Crystal & Space group & Method & Remark & Result & experimental value \\
\hline
RbRh(SO$_{4}$)$_{2}$ & C2/m & r²SCAN with spin–orbit coupling & - & energy separation of the spin-split valence bands 0.00 meV; spin-splitting parameter α of the valence band 0.00 eV Å; spin-splitting energy ΔE (CB) 0.00 meV; conduction-band spin-splitting constant α 0.00 eV Å & - \\
Mg$_{3}$HfIn$_{4}$ & I4/mmm & r2SCAN meta-GGA & - & unscreened intraband plasma energy 4.90 eV; minimum principal-axis bare plasma energy ħω_p,min 4.77 eV; lowest bulk plasmon energy 12.28 eV; Q$_{LSP}$ (−ε′/ε″) at 633 nm 0.18; solar absorptivity of the opaque material 31 %; fraction of daylight transmitted by a 10-nm-thick film 13 % & - \\
CsRuInH6 & P312 & r2SCAN meta-GGA & - & ΔE(VB1–VB2) 0.13 eV & - \\
SrCaIr4 & F-43m & r2SCAN meta-GGA & - & real part of the relative permittivity at 633 nm -15; imaginary part of the dielectric constant at a wavelength of 633 nm 36 & - \\
Ti$_{5}$PtZn$_{4}$ & P4/mmm & r2SCAN meta-GGA & - & Ti 3d projected DOS at the Fermi level (states/eV per Ti atom) 0.75; Pt 5d projected DOS at the Fermi level (states/eV per Pt atom) 0.30; Zn 3d projected DOS at the Fermi level (states/eV per Zn atom) 0.009 & - \\
KCeInSe$_{3}$ & P2$_{1}$/m & r²SCAN+rVV10 & - & In quadrupolar coupling magnitude 112 MHz; highest nuclear quadrupole resonance frequency of indium 17.7 MHz & - \\
Rb$_{2}$PmTbO$_{4}$ & P2/m & HSE06 hybrid DFT & 4f levels left out & computed energy band gap 4.87 eV & - \\
Ni$_{6}$Zn$_{5}$Al & P2/m & r2SCAN meta-GGA & - & average Bader volume of Ni 12.8 Å3; average Bader volume of Zn 11.2 Å3; average Bader volume of Al 5.9 Å3 & - \\
Ba$_{2}$YWO$_{6}$ & R$\bar{3}$m & r²SCAN+U shifted to the HSE06 gap & - & computed offset of the absorption onset above the band gap 0.49 eV; energy at which direct absorption first reaches 10 per micrometre 1.36 eV; α$_{dir}$(589 nm) 1.1 per μm; η$_{max}$ of an ideal 0.5 μm thick solar cell (direct transitions only) 14.0 % & - \\
Sc2TaNbGe2 & P-4m2 & r2SCAN meta-GGA & - & magnetic moment on the scandium atom 0.26 μB; magnetic moment on the tantalum atom 0.07 μB; magnetic moment on the niobium atom 0.09 μB & - \\
Ag$_{2}$Mg$_{2}$AsO$_{6}$ & C2/m & r2SCAN meta-GGA & - & net magnetization 0.073 T; spin polarization at the Fermi level -15 % & - \\
AgF$_{2}$ & I4/mcm & r2SCAN meta-GGA & - & E$_{hull}$ 23 meV/atom; cohesive energy 2.85 eV atom⁻¹; ρ$_{calc}$ 5.85 g/cm^3 & AgF2 (orthorhombic, Pbca): density 5.942 g/cm³ \\